Simulation summary

Crystal & Space group & System & Theory & Remark & Result \\
\hline
AuInTe$_{2}$ & #140 & - & PET-MAD-S 1.6 (machine-learned potential) & doubtful: it relaxed to a cell whose proportions differ from the given one's by over 8% & largest normal-mode wavenumber at the simulation cell's Brillouin-zone center 192.1 cm-1 \\
GeTiO$_{4}$ & #216 & - & r²SCAN0 & - & calculated energy gap 7.33 eV \\
Na$_{2}$H$_{3}$CO$_{4}$F & #11 & biaxially strained by +2% in the (010) plane & DFT (r2SCAN) & doubtful & reciprocal of the direction-averaged inverse hole effective mass 6.476 m₀ \\
Pb$_{3}$Se$_{2}$Te & #71 & - & DFT (PBE) & - & volume 31.7 Å3/atom \\